First-principles data

Calculations on MoGa31Sn8Sb16Te8 (Cm, #8) with r2SCAN+rVV10 yield a ρ_calc of 5.53 g/cm^3, a signed distance to the hull of all other phases (positive above) of 78 meV atom⁻¹ and an atomization energy per atom of 3.15 eV per atom. Calculations on NaAgCl2 (R-3m, #166) with an optimally tuned hybrid with spin-orbit coupling yield a theoretical E_gap of 5.76 eV. With r²SCAN, we obtain for Be4BPS4 (R3m, #160) a tensile modulus of 199 GPa. With GGA-PBEsol, we obtain for Zr2SnO2 (I4/mmm, #139) a total magnetic moment per atom of 0.00 μB/atom.